crystal  case  method  remark  result
F replacing N near the interface between an Al<sub>2</sub>O<sub>3</sub> overlayer and GaN(0001)  interface 1 (Al<sub>2</sub>O<sub>3</sub> on Ga-polar GaN(0001)), 0.4 Å into the GaN  HSE06  one site in one model; a metastable level; this method missed its lab check  transition level above valence band of GaN (+2/+1) 2.59 eV
gallium dangling bond back-bonded to three N atoms with an S atom added, near the interface of SiO<sub>2</sub> on the polar faces of GaN  interface 1 (SiO<sub>2</sub> on Ga-polar GaN(0001)), 0.7 Å into the GaN  HISS  one site in one model; a lower structure may be missing; the passivant also bonds to other atoms; the passivant doesn't stay bonded at the defect; the defect moves or rebonds away from this site; its rebonding leaves an atom further out short of a bond; its depth differs with its charge; the same calculation in HSE06 missed its lab check  transition level above valence band of GaN (+5/+1) 0.20 eV
nitrogen dangling bond with three Ga neighbours plus an added F atom, near the interface of Si<sub>3</sub>N<sub>4</sub> grown on the polar faces of GaN  interface 2 (Si<sub>3</sub>N<sub>4</sub> on N-polar GaN(000-1)), 1.0 Å into the GaN  TASK  one site in one model; a lower structure may be missing; the passivant doesn't stay bonded at the defect; the defect moves or rebonds away from this site; a nearby site is lower; a lower state of another sort isn't counted; its depth differs with its charge; the same calculation in HSE06 missed its lab check  transition level above valence band of GaN (0/-1) 0.43 eV